First-principles data

K2HfCl2Br4 (space group C2/m, No. 12) by DFT-r2SCAN → ⟨dNN⟩ (K site, 11-fold coordination) 3.647 Å